When Ir2Ni (P-3m1) is calculated with r2SCAN+rVV10, the calculated energy band gap is 0.00 eV.

When Bi2Ba3 (P-3m1) is calculated with DFT-LDA, the V/N is 43.4 Å^3/atom.

We ran MACE-MPA-0 (machine-learned potential) on InAg4Y3Te8 (C2/m) (remark: doubtful) and found that its arithmetic mean of the Voigt and Reuss shear moduli is 6.55 GPa, its Young's modulus E in the Hill approximation is 18.30 GPa, its isotropic Poisson ratio (VRH) is 0.397, its longitudinal wave velocity of the polycrystalline aggregate is 2.771 km s⁻¹, its transverse elastic wave velocity in the polycrystal is 1.147 km s⁻¹ and its elastic-constant Debye temperature TD is 114.7 K.

We ran DFT (PBEsol) on In2Al2PBi3 (R3m) and found that its elastic stiffness constant C33 is 83.62 GPa, its elastic stiffness constant C44 is 16.15 GPa, its isotropic Poisson ratio (VRH) is 0.321, its longitudinal wave velocity of the polycrystalline aggregate is 3.294 km s⁻¹, its transverse elastic wave velocity in the polycrystal is 1.693 km s⁻¹ and its elastic-constant Debye temperature TD is 178.7 K.

We ran vdW-DF on ScRbSe2 (R-3m) and found that its electron band mass is 0.81 m_e.

When Ru2Mo3Cr (R-3m) (biaxial ε∥ = +2.4%, (11-20) plane) is calculated with WC, the calculated energy band gap is 0.00 eV.

When GaCuPt2 (I4/mmm) is calculated with DFT (PBEsol), the elastic stiffness constant C13 is 190.5 GPa, the elastic stiffness constant C33 is 268.1 GPa, the elastic stiffness constant C44 is 85.22 GPa, the Drude plasma energy ħω_p averaged over directions is 6.982 eV, the free-carrier plasma energy in the ab plane is 6.111 eV and the Drude plasma frequency for light polarized along c is 8.459 eV.

We ran HSE06 hybrid DFT on SnPbGe2Si8 (P1) and found that its avg. distance from Pb to its 4 NNs is 2.638 Å.